Simulation summary

H-terminated Si(110) except at the reaction site, reaction SnH4(g) → SnH3* + H* (dissociative adsorption) at two top atoms that surface each other across a trough (bare Si and bare Si), 1.25 nm² cell; r2SCAN+rVV10; length of the new Sn-Si bond in the product: 2.59 Å; length of the new H-Si bond in the product: 1.49 Å